formula, space group, case, functional, remark, result
amorphous InGaZnO4, -, "O atom (neighbours Ga at 1.85 Å (which has 4 O), Zn at 2.05 Å (5 O), Zn at 2.12 Å (5 O), In at 2.19 Å (5 O); 3.77 Å from the defect) at interstitial H (charge -1; as H on metal; nearest metals Zn at 1.6 Å, In at 1.9 Å, Zn at 2.6 Å, Ga at 3.0 Å and In at 3.3 Å)", DFT-r2SCAN, such values missed their lab check; a learned potential made the glass; usually not the lowest form at this charge, ¹⁷O quadrupolar coupling constant C_Q -1.50 MHz; quadrupolar asymmetry 0.82
polar o-HfO2 with 12.5% of the cations replaced by Bi and 3.12% of the O sites left vacant as compensation, -, "unstressed, one Hf28Bi4O62 special quasi-random structure, single-domain, long axis labelled 1, positive 3 along the polarization relative to the fluorite parent phase", DFT-HSE06, not checked against measurements, C11 246 GPa; C22 340 GPa; C33 335 GPa; C23 116 GPa; C13 68 GPa; C12 109 GPa
a-SiO2 (4.1 OH/nm²), -, "H2O adsorbed on a full inhibitor layer of 1,2,4-triazole (bound by triazole + OH* → C2H2N3* + H2O; 3.4 per nm²), 1.45 nm² supercell", transition-state theory on ωB97M-V//r²SCAN+rVV10, r2SCAN+rVV10 missed its lab check on layers' densities and losses; one patch of a glass that a learned potential made; the slab has a lower form, k_B T² d ln k_des/dT for molecular desorption at 250 °C 0.49 eV; log10 k_des (k_des in s⁻¹) for desorption of the intact molecule at 150 °C 11.3; log10 k_des (k_des in s⁻¹) for desorption of the intact molecule at 250 °C 12.4
AsH3 adsorbed on OH-terminated amorphous HfO2 (6.7 OH nm⁻²), -, "adsorbed as the whole molecule, 0.84 per square nanometre", rev-vdW-DF2//r²SCAN+rVV10, "not checked against measurements; one small patch, and a learned potential made the glass", adsorption energy (negative if bound) -0.43 eV
clean Mo(110) surface, -, "reaction Mo(NtBu)2(NMe2)2 → Mo(NtBu)(NMe2)2* + NtBu* (Mo(NtBu)2(NMe2)2 = bis(tert-butylimido)bis(dimethylamido)molybdenum) at a full inhibitor layer of butanethiol (bound by BuSH → C4H9S* + ½ H2; 5.9 per nm²), supercell area 1.54 nm², p_gas = 10 Pa", transition-state theory on optB88-vdW//r²SCAN+rVV10, "not checked against measurements; a surface atom is drawn up, over an unknown barrier; from a constrained structure, not a true saddle; the final products' energy is unknown; the top may be a constrained point on the way into the layer; with estimated vibrations", "log10 of the net rate per site in s⁻¹ at 150 °C, for this reaction in the absence of competing ones -98.6; log10 of the net rate per site in s⁻¹ at 250 °C, for this reaction in the absence of competing ones -81.0; log10 of the net rate per site in s⁻¹ at 350 °C, for this reaction in the absence of competing ones -69.0"
TiAl3, "I4/mmm, #139", point defect La_Ti, DFT-r2SCAN, not checked against measurements, "defect formation energy of dissolved La, chemical potentials fixed by bulk La and bulk Ti 2.89 eV"
O at the Σ75 (3 -4 0)/(2 -11 10) 52.2° asymmetric GB in CsCl-type RuAl, -, "lowest-energy solute arrangement identified, 3.0 per nm²", RPBE, not checked against measurements, average segregation energy per solute atom relative to the most stable site in bulk RuAl (negative if bound) -1.64 eV
bare W(110), -, "reaction [C4H10O3P]H* + Mo(NtBu)2(NMe2)2 → [C4H10O3P]Mo(NtBu)2(NMe2)* + HNMe2 (Mo(NtBu)2(NMe2)2 = bis(tert-butylimido)bis(dimethylamido)molybdenum) at a full inhibitor layer of butylphosphonic acid (bound by BuPO3H2 → PC4H10O3* + ½ H2; 5.4 per nm²), 1.48 nm² cell", rev-vdW-DF2//r²SCAN+rVV10, "not checked against measurements; from a constrained structure, not a true saddle", transition-state energy referenced to the reactants at infinite separation 5.27 eV; reaction barrier from the adsorbed state 5.89 eV
P21/c Hf0.5Zr0.5O2 with 12.5% of the cations replaced by La and 6.25% by W, -, "relaxed lattice parameters and positions (zero stress), one Hf13Zr13La4W2O64 SQS, no configurational averaging", r²SCAN+rVV10, not checked against measurements; the monoclinic phase is strongly distorted, mean electronic dielectric constant 4.77
AlN, -, "point defect C_i, overall spin moment 1 μB when the defect charge is +1, 2 μB when it is 0", DFT-r2SCAN, the spin is unsure; such values missed their lab check, "energy released on relaxing charge state +1 from the equilibrium geometry of charge state 0 to its own 1.06 eV; Huang–Rhys factor S for relaxation in charge state +1 from the geometry of charge state 0 18; effective phonon energy at charge +1, +1/0 configuration coordinate 54 meV; energy released on relaxing charge state 0 from the equilibrium geometry of charge state +1 to its own 0.98 eV; Huang–Rhys factor S for relaxation in charge state 0 from the geometry of charge state +1 15; effective phonon energy at charge 0, +1/0 configuration coordinate 59 meV"
clean Ru(0001) surface, -, "reaction HfCp(NMe2)3 → C11H22HfN3* + H* (by C-H scission; HfCp(NMe2)3 = (cyclopentadienyl)tris(dimethylamido)hafnium) at a full inhibitor layer of butanoic acid (bound by nPrCOOH → C4H7O2* + ½ H2; 6.3 per nm²), supercell area 1.57 nm², p_gas = 10 Pa", transition-state theory on rev-vdW-DF2//r²SCAN+rVV10, "not checked against measurements; a surface atom is drawn up, over an unknown barrier; from a constrained structure, not a true saddle; the final products' energy is unknown; with estimated vibrations", "log10 of the net rate per site in s⁻¹ at 150 °C, for this reaction in the absence of competing ones -97.1; log10 of the net rate per site in s⁻¹ at 250 °C, for this reaction in the absence of competing ones -79.9; log10 of the net rate per site in s⁻¹ at 350 °C, for this reaction in the absence of competing ones -68.1"
MoCl5 on 2×1-reconstructed Si0.5Ge0.5(100) with both atoms of each dimer capped by one H, -, "adsorbed as the whole molecule, 0.82 per square nanometre", r²SCAN+rVV10, one random arrangement of the alloy; a bond of the surface opens, net charge of the adsorbed species by Bader partitioning -0.73 e; change in vacuum level on adsorption 0.66 eV; absolute Hirshfeld spin moment of the adsorbate 1.08 Bohr magnetons